Calculated properties

crystal, case, theory, remark, result
a parallel bilayer of MoSi2N4 in AbBcBbA BcCaCcB stacking, "under a vertical pressure of 1 GPa, sites lettered from the bottom, anions in capitals", HSE06 on r2SCAN+rVV10 geometries, not checked against measurements, calculated band-gap energy 2.20 eV
antipolar Pbca phase of HfO₂ with Sc substituted on 6.25% of the cation sites and 1.56% of the O sites vacant for charge compensation, "lattice-matched to the polar phase's (111) plane under +1% biaxial strain, own minimum-energy orientation, cation disorder from a single Hf₃₀Sc₂O₆₃ SQS", DFT (r2SCAN), not checked against measurements, calculated band-gap energy (counting any defect levels) 4.03 eV
a (110) superlattice of rock-salt MgO and ZnO, "1 and 1 cation planes in turn, stress-free, space group P4/mmm", HSE06 on r2SCAN+rVV10 geometries, not checked against measurements, calculated band-gap energy 3.55 eV
zinc blende GaN co-doped with 12.5% Li and 25% Zr on the cation sites, "fully relaxed, single Ga₃₀Zr₁₂Li₆N₄₈ SQS", DFT-LDA, the same calculation in HSE06 missed its lab check, calculated band-gap energy (counting any defect levels) 0.95 eV
AbbA BcA-stacked ZrSSe/GaSe heterobilayer with ZrSSe on top (S-Zr-Se from the bottom), "registry given bottom first, anions in caps, strained to a shared lattice constant a", r2SCAN+rVV10, not checked against measurements, calculated band-gap energy 0.86 eV
"AlN, layered hexagonal, buckling suppressed by constraint, cation-site dopants Be (12.5%) and Hf (12.5%)", "fully relaxed, single Al₃₆Be₆Hf₆N₄₈ SQS", DFT-LDA, the same calculation in HSE06 missed its lab check, calculated band-gap energy (counting any defect levels) 1.39 eV
monoclinic (P21/c) HfO2 with Y on 6.25% of the cation sites and Nb on 6.25% of the cation sites, "clamped to the polar phase's (001) plane at 0% biaxial strain, in its own lowest orientation, one quasi-random Hf28Y2Nb2O64 cell", DFT (r2SCAN), not checked against measurements, calculated band-gap energy (counting any defect levels) 3.52 eV
cation-codoped polar orthorhombic Hf₀.₅Zr₀.₅O₂ containing Ge (3.12% of cation sites) and Ti (3.12% of cation sites), "fully relaxed, one Hf₁₅Zr₁₅GeTiO₆₄ SQS, uniform switching through the tetragonal P4_2/nmc structure", HSE06 on r2SCAN+rVV10 geometries, -, calculated band-gap energy (at the transition state) 4.88 eV